Calculated properties

a-InGaZnO4 (cooling rate 3 K/ps), O atom (bonded to 1 In, 1 Ga and 1 Zn; 3.34 Å from the defect) at interstitial H (charge -1; as H on metal; nearest metals Zn at 1.8 Å, In at 2.0 Å, In at 2.4 Å, Ga at 2.7 Å and Ga at 2.7 Å) by r2SCAN (remark: not checked against measurements; a learned potential made the glass; usually not the lowest form at this charge; without the cell's charged background, about 0.2 eV higher per unit of positive charge; with the core hole its sign may differ) -> O 1s XPS binding energy shift (initial-state approximation) referenced to the mean of all O sites in the defect-free film -0.34 eV, O 1s binding energy shift without final-state effects, relative to the same atom in the absence of the defect -0.07 eV
indium gallium oxide (amorphous, 1 In per 2 Ga), O atom (bonded to 1 In and 2 Ga; 3.71 Å from the defect) at an O vacancy (charge 0; the missing O was bonded to 1 In and 2 Ga; nearest metals Ga at 1.4 Å, Ga at 2.0 Å, In at 2.1 Å, Ga at 3.4 Å and Ga at 3.4 Å) by r2SCAN (remark: not checked against measurements; a learned potential made the glass; with the core hole its sign may differ) -> O 1s XPS binding energy shift (initial-state approximation) referenced to the mean of all O sites in the defect-free film -0.91 eV, O 1s binding energy shift without final-state effects, relative to the same atom in the absence of the defect -0.02 eV
amorphous In-Ga-Zn oxide (In:Ga:Zn = 3:1:2), O atom (bonded to 3 In and 1 Zn; 3.07 Å from the defect) (the 2nd highest in shift of 3 such) at interstitial H (charge -1; as a hydroxyl; nearest metals Zn at 2.3 Å, Zn at 2.5 Å, In at 2.6 Å, In at 2.6 Å and In at 2.9 Å) by r2SCAN (remark: not checked against measurements; a learned potential made the glass; it may ionize in a larger cell; metals trap two of the electrons, and in HSE06 such forms are almost never as stable as charge +1; without the cell's charged background, about 0.2 eV higher per unit of positive charge; with the core hole its sign may differ) -> O 1s XPS binding energy shift (initial-state approximation) referenced to the mean of all O sites in the defect-free film 0.11 eV, O 1s binding energy shift without final-state effects, relative to the same atom in the absence of the defect -0.01 eV
amorphous oxide with a metal composition of In:Ga:Zn = 10:1:1, O atom (bonded to 2 In and 1 Ga; 2.89 Å from the defect) at an O vacancy holding two H (charge +2; as one H on metal and a hydroxyl; the missing O was bonded to 3 In; nearest metals In at 1.8 Å, In at 2.3 Å, In at 2.3 Å, In at 3.2 Å and In at 3.6 Å) by r2SCAN (remark: not checked against measurements; a learned potential made the glass; without the cell's charged background, about 0.2 eV higher per unit of positive charge; with the core hole its sign may differ) -> O 1s XPS binding energy shift (initial-state approximation) referenced to the mean of all O sites in the defect-free film 0.12 eV, O 1s binding energy shift without final-state effects, relative to the same atom in the absence of the defect 0.22 eV
amorphous oxide with a metal composition of In:Ga:Zn = 1:2:1, O atom (bonded to 1 In, 1 Ga and 1 Zn; 3.28 Å from the defect) at an O vacancy holding one H (charge -1; as H on metal; the missing O was bonded to 1 In, 2 Ga and 1 Zn; nearest metals Ga at 1.8 Å, In at 2.0 Å, In at 2.2 Å, Zn at 2.5 Å and In at 3.2 Å) by r2SCAN (remark: not checked against measurements; a learned potential made the glass; the structure isn't a minimum in HSE06; metals trap two of the electrons, and in HSE06 such forms are almost never as stable as charge +1; without the cell's charged background, about 0.2 eV higher per unit of positive charge; with the core hole its sign may differ) -> O 1s XPS binding energy shift (initial-state approximation) referenced to the mean of all O sites in the defect-free film 0.04 eV, O 1s binding energy shift without final-state effects, relative to the same atom in the absence of the defect -0.12 eV
amorphous oxide with a metal composition of In:Ga:Zn = 2:1:1, O atom (bonded to 3 In and 1 Zn; 3.63 Å from the defect) at an O vacancy (charge 0; the missing O was bonded to 1 In, 1 Ga and 1 Zn; nearest metals Ga at 1.4 Å, In at 1.8 Å, Zn at 2.0 Å, In at 3.6 Å and In at 3.8 Å) by r2SCAN (remark: not checked against measurements; a learned potential made the glass; with the core hole its sign may differ) -> O 1s XPS binding energy shift (initial-state approximation) referenced to the mean of all O sites in the defect-free film 0.55 eV, O 1s binding energy shift without final-state effects, relative to the same atom in the absence of the defect 0.04 eV
amorphous oxide with a metal composition of In:Ga:Zn = 3:1:1, O atom (bonded to 3 In and 1 Ga; 3.48 Å from the defect) at an O vacancy holding one H (charge -1; as H on metal; the missing O was bonded to 3 In and 1 Ga; nearest metals Ga at 1.4 Å, In at 2.0 Å, In at 2.5 Å, In at 3.6 Å and Ga at 3.9 Å) by r2SCAN (remark: not checked against measurements; a learned potential made the glass; metals trap two of the electrons, and in HSE06 such forms are almost never as stable as charge +1; without the cell's charged background, about 0.2 eV higher per unit of positive charge; with the core hole its sign may differ) -> O 1s XPS binding energy shift (initial-state approximation) referenced to the mean of all O sites in the defect-free film 0.35 eV, O 1s binding energy shift without final-state effects, relative to the same atom in the absence of the defect -0.07 eV
amorphous oxide with a metal composition of In:Ga:Zn = 1:3:2, O atom (bonded to 1 In and 2 Ga; 3.85 Å from the defect) at interstitial H (charge -1; as a hydroxyl; nearest metals Zn at 2.4 Å, In at 2.7 Å, In at 2.8 Å, Ga at 2.8 Å and Ga at 3.0 Å) by r2SCAN (remark: not checked against measurements; a learned potential made the glass; it may ionize in a larger cell; metals trap two of the electrons, and in HSE06 such forms are almost never as stable as charge +1; without the cell's charged background, about 0.2 eV higher per unit of positive charge; with the core hole its sign may differ) -> O 1s XPS binding energy shift (initial-state approximation) referenced to the mean of all O sites in the defect-free film -0.79 eV, O 1s binding energy shift without final-state effects, relative to the same atom in the absence of the defect -0.06 eV
amorphous oxide with a metal composition of In:Ga:Zn = 2:1:2, O atom (bonded to 2 In, 1 Ga and 1 Zn; 3.00 Å from the defect) at interstitial H (charge +1; as a hydroxyl; nearest metals In at 2.6 Å, Zn at 2.7 Å, In at 2.7 Å, In at 2.7 Å and In at 2.8 Å) by r2SCAN (remark: not checked against measurements; a learned potential made the glass; without the cell's charged background, about 0.2 eV higher per unit of positive charge; with the core hole its sign may differ) -> O 1s XPS binding energy shift (initial-state approximation) referenced to the mean of all O sites in the defect-free film 0.08 eV, O 1s binding energy shift without final-state effects, relative to the same atom in the absence of the defect 0.13 eV
amorphous In-Ga-Zn oxide (In:Ga:Zn = 1:3:6), O atom (bonded to 1 In, 1 Ga and 2 Zn; 3.62 Å from the defect) at an O vacancy holding one H (charge -1; as H on metal; the missing O was bonded to 2 Ga and 1 Zn; nearest metals Ga at 1.8 Å, Zn at 2.0 Å, Ga at 2.4 Å, Zn at 2.5 Å and Zn at 3.1 Å) by r2SCAN (remark: not checked against measurements; a learned potential made the glass; it may ionize in a larger cell; metals trap two of the electrons, and in HSE06 such forms are almost never as stable as charge +1; without the cell's charged background, about 0.2 eV higher per unit of positive charge; with the core hole its sign may differ) -> O 1s XPS binding energy shift (initial-state approximation) referenced to the mean of all O sites in the defect-free film 0.15 eV, O 1s binding energy shift without final-state effects, relative to the same atom in the absence of the defect 0.02 eV
Ga2O3 in the amorphous phase, O atom (bonded to 3 Ga; 3.10 Å from the defect) at interstitial H (charge -1; as a hydroxyl; nearest metals Ga at 2.4 Å, Ga at 2.4 Å, Ga at 2.8 Å, Ga at 3.2 Å and Ga at 3.4 Å) by r2SCAN (remark: not checked against measurements; a learned potential made the glass; metals trap two of the electrons, and in HSE06 such forms are almost never as stable as charge +1; includes a lasting rearrangement of the glass; without the cell's charged background, about 0.2 eV higher per unit of positive charge; with the core hole its sign may differ) -> O 1s XPS binding energy shift (initial-state approximation) referenced to the mean of all O sites in the defect-free film -0.43 eV, O 1s binding energy shift without final-state effects, relative to the same atom in the absence of the defect -0.34 eV
amorphous oxide with a metal composition of In:Ga:Zn = 5:1:6, O atom (bonded to 1 In and 2 Zn; 2.84 Å from the defect) at an O vacancy (charge 0; the missing O was bonded to 4 In; nearest metals In at 1.5 Å, In at 2.1 Å, In at 2.2 Å, In at 2.6 Å and Zn at 3.7 Å) by r2SCAN (remark: not checked against measurements; a learned potential made the glass; with the core hole its sign may differ) -> O 1s XPS binding energy shift (initial-state approximation) referenced to the mean of all O sites in the defect-free film -0.16 eV, O 1s binding energy shift without final-state effects, relative to the same atom in the absence of the defect 0.51 eV
amorphous In-Ga-Zn oxide (In:Ga:Zn = 4:2:3), O atom (bonded to 2 In and 2 Zn; 3.49 Å from the defect) at an O vacancy (charge 0; the missing O was bonded to 3 In and 1 Zn; nearest metals In at 1.8 Å, Zn at 1.8 Å, In at 2.5 Å, In at 3.1 Å and Zn at 3.6 Å) by r2SCAN (remark: not checked against measurements; a learned potential made the glass; with the core hole its sign may differ) -> O 1s XPS binding energy shift (initial-state approximation) referenced to the mean of all O sites in the defect-free film 0.25 eV, O 1s binding energy shift without final-state effects, relative to the same atom in the absence of the defect -0.13 eV
indium gallium oxide (amorphous, 1 In per 5 Ga), O atom (bonded to 3 Ga; 2.81 Å from the defect) at interstitial H (charge -1; as H on metal; nearest metals Ga at 1.5 Å, Ga at 2.5 Å, In at 2.5 Å, Ga at 3.0 Å and Ga at 3.2 Å) by r2SCAN (remark: not checked against measurements; a learned potential made the glass; usually not the lowest form at this charge; includes a lasting rearrangement of the glass; without the cell's charged background, about 0.2 eV higher per unit of positive charge; with the core hole its sign may differ) -> O 1s XPS binding energy shift (initial-state approximation) referenced to the mean of all O sites in the defect-free film -0.03 eV, O 1s binding energy shift without final-state effects, relative to the same atom in the absence of the defect 0.00 eV
amorphous In-Ga-Zn oxide (In:Ga:Zn = 4:1:1), O atom (neighbours In at 2.06 Å (which has 5 O), In at 2.12 Å (5 O), In at 2.14 Å (5 O); 2.24 Å from the defect) at an O vacancy (charge +2; the missing O was bonded to 4 In; nearest metals In at 2.3 Å, In at 2.3 Å, In at 2.5 Å, In at 2.6 Å and Ga at 3.7 Å) by r2SCAN (remark: not checked against measurements; a learned potential made the glass; without the cell's charged background, about 0.2 eV higher per unit of positive charge; with the core hole its sign may differ) -> O 1s XPS binding energy shift (initial-state approximation) referenced to the mean of all O sites in the defect-free film 0.23 eV, O 1s binding energy shift without final-state effects, relative to the same atom in the absence of the defect 0.87 eV
indium gallium oxide (amorphous, 3 In per 1 Ga), O atom (bonded to 3 In and 1 Ga; 2.88 Å from the defect) at an O vacancy (charge 0; the missing O was bonded to 1 In and 2 Ga; nearest metals Ga at 1.6 Å, Ga at 1.9 Å, In at 2.0 Å, Ga at 3.2 Å and In at 3.2 Å) by r2SCAN (remark: not checked against measurements; a learned potential made the glass; with the core hole its sign may differ) -> O 1s XPS binding energy shift (initial-state approximation) referenced to the mean of all O sites in the defect-free film 0.55 eV, O 1s binding energy shift without final-state effects, relative to the same atom in the absence of the defect -0.17 eV
amorphous oxide with a metal composition of In:Ga:Zn = 1:1:4, O atom (bonded to 1 In, 1 Ga and 2 Zn; 3.47 Å from the defect) at an O vacancy holding one H (charge -1; as H on metal; the missing O was bonded to 4 Zn; nearest metals Zn at 1.5 Å, Zn at 1.7 Å, In at 2.1 Å, Zn at 2.7 Å and Zn at 3.3 Å) by r2SCAN (remark: not checked against measurements; a learned potential made the glass; it may ionize in a larger cell; metals trap two of the electrons, and in HSE06 such forms are almost never as stable as charge +1; without the cell's charged background, about 0.2 eV higher per unit of positive charge; with the core hole its sign may differ) -> O 1s XPS binding energy shift (initial-state approximation) referenced to the mean of all O sites in the defect-free film 0.05 eV, O 1s binding energy shift without final-state effects, relative to the same atom in the absence of the defect -0.06 eV
amorphous oxide with a metal composition of In:Ga:Zn = 2:2:1, O atom (bonded to 2 In and 1 Ga; 3.98 Å from the defect) at interstitial H (charge -1; as a hydroxyl; nearest metals Ga at 2.5 Å, In at 2.7 Å, Ga at 3.2 Å, In at 3.2 Å and Ga at 3.5 Å) by r2SCAN (remark: not checked against measurements; a learned potential made the glass; it may ionize in a larger cell; metals trap two of the electrons, and in HSE06 such forms are almost never as stable as charge +1; includes a lasting rearrangement of the glass; without the cell's charged background, about 0.2 eV higher per unit of positive charge; with the core hole its sign may differ) -> O 1s XPS binding energy shift (initial-state approximation) referenced to the mean of all O sites in the defect-free film 0.55 eV, O 1s binding energy shift without final-state effects, relative to the same atom in the absence of the defect -0.04 eV
amorphous In-Ga-Zn oxide (In:Ga:Zn = 5:1:3), O atom (bonded to 4 In; 2.65 Å from the defect) at interstitial H (charge +1; as a hydroxyl; nearest metals In at 2.5 Å, In at 2.5 Å, In at 3.0 Å, In at 3.0 Å and In at 3.0 Å) by r2SCAN (remark: not checked against measurements; a learned potential made the glass; without the cell's charged background, about 0.2 eV higher per unit of positive charge; with the core hole its sign may differ) -> O 1s XPS binding energy shift (initial-state approximation) referenced to the mean of all O sites in the defect-free film 0.01 eV, O 1s binding energy shift without final-state effects, relative to the same atom in the absence of the defect -0.05 eV
indium zinc oxide (amorphous, 1 In per 1 Zn), O atom (bonded to 2 In and 1 Zn; 2.89 Å from the defect) at an O vacancy holding one H (charge +1; as H on metal; the missing O was bonded to 2 In and 1 Zn; nearest metals In at 2.0 Å, Zn at 2.1 Å, In at 2.2 Å, In at 3.1 Å and Zn at 3.7 Å) by r2SCAN (remark: not checked against measurements; a learned potential made the glass; without the cell's charged background, about 0.2 eV higher per unit of positive charge; with the core hole its sign may differ) -> O 1s XPS binding energy shift (initial-state approximation) referenced to the mean of all O sites in the defect-free film -0.07 eV, O 1s binding energy shift without final-state effects, relative to the same atom in the absence of the defect 0.25 eV